| Crystal | Symmetry | Theory | Computed smallest direct gap [eV] |
|---|---|---|---|
| C4H10F4PbS2 | P21/c, #14 | GW (G0W0@r2SCAN) | 5.157 |